DFT results

With r2SCAN, we obtain for Mn5Co4Ru [P4/mmm] a product of resistivity and electron mean free path along the least favourable axis of 16.7 ×10⁻¹⁶ Ω m² and a charge-current spin polarization Pj of 47 %.
Calculations on Hf6NbRh5 [Immm] with r2SCAN yield a product of resistivity and electron mean free path along the least favourable axis of 17.6 ×10⁻¹⁶ Ω m².
With r2SCAN, we obtain for Cu3MgP2 [C2/m] a product of resistivity and electron mean free path along the least favourable axis of 30.5 ×10⁻¹⁶ Ω m².
With r2SCAN, we obtain for AuCuRhZn [Pmmm] a product of resistivity and electron mean free path along the least favourable axis of 10.9 ×10⁻¹⁶ Ω m².
Calculations on Mg2PtZn [Cmcm] with r2SCAN yield a product of resistivity and electron mean free path along the least favourable axis of 15.3 ×10⁻¹⁶ Ω m².
Calculations on CuPtSn2Y [I-4m2] with r2SCAN yield a product of resistivity and electron mean free path along the least favourable axis of 18.6 ×10⁻¹⁶ Ω m².
Calculations on ScAgGa6 [Cmmm] with r2SCAN yield a product of resistivity and electron mean free path along the least favourable axis of 14.1 ×10⁻¹⁶ Ω m².
Calculations on GaPS2Y4 [P2/m] with r2SCAN yield a product of resistivity and electron mean free path along the least favourable axis of 44.1 ×10⁻¹⁶ Ω m².
With r2SCAN, we obtain for HfPd9Bi2 [P4/mmm] a product of resistivity and electron mean free path along the least favourable axis of 31.8 ×10⁻¹⁶ Ω m².
With r2SCAN, we obtain for AlCNbTi [P-6m2] a product of resistivity and electron mean free path along the least favourable axis of 25.6 ×10⁻¹⁶ Ω m².
Calculations on Ga4La5Sc4 [I4/m] with r2SCAN yield a product of resistivity and electron mean free path along the least favourable axis of 55.8 ×10⁻¹⁶ Ω m² and a charge-current spin polarization Pj of 32 %.
With r2SCAN+rVV10, we obtain for SbSeTe2Y4 [P2/m] a product of resistivity and electron mean free path along the least favourable axis of 30.3 ×10⁻¹⁶ Ω m².
With r2SCAN, we obtain for In2MgSr [Pnma] a product of resistivity and electron mean free path along the least favourable axis of 46.8 ×10⁻¹⁶ Ω m².
With r2SCAN, we obtain for Ag2AuZn8 [C2/m] a product of resistivity and electron mean free path along the least favourable axis of 16.7 ×10⁻¹⁶ Ω m².
With r2SCAN, we obtain for Hf2NbZn2 [C2/m] a product of resistivity and electron mean free path along the least favourable axis of 23.2 ×10⁻¹⁶ Ω m².
With r2SCAN, we obtain for Al14GaZn [Amm2] a product of resistivity and electron mean free path along the least favourable axis of 7.44 ×10⁻¹⁶ Ω m².
Calculations on HfMg3Zn4 [I4/mmm] with r2SCAN yield a product of resistivity and electron mean free path along the least favourable axis of 16.7 ×10⁻¹⁶ Ω m².
Calculations on As2CaPd5Sr [P4/mmm] with r2SCAN yield a product of resistivity and electron mean free path along the least favourable axis of 18.6 ×10⁻¹⁶ Ω m².
Calculations on Mg2S3Sc [P-3m1] with r2SCAN yield a product of resistivity and electron mean free path along the least favourable axis of 195 ×10⁻¹⁶ Ω m².
With r2SCAN, we obtain for AuGa2IrSr [P4/nmm] a product of resistivity and electron mean free path along the least favourable axis of 22.6 ×10⁻¹⁶ Ω m².
Calculations on As4Rh5Sr2 [Fmmm] with r2SCAN yield a product of resistivity and electron mean free path along the least favourable axis of 46.3 ×10⁻¹⁶ Ω m².
With r2SCAN, we obtain for Au2GaBi [Pmmn] a product of resistivity and electron mean free path along the least favourable axis of 14.9 ×10⁻¹⁶ Ω m².
Calculations on B6Mg2W [P6/mmm] with r2SCAN yield a product of resistivity and electron mean free path along the least favourable axis of 38.9 ×10⁻¹⁶ Ω m².
With r2SCAN+rVV10, we obtain for GeIn4S3 [Pmmn] a product of resistivity and electron mean free path along the least favourable axis of 58.4 ×10⁻¹⁶ Ω m².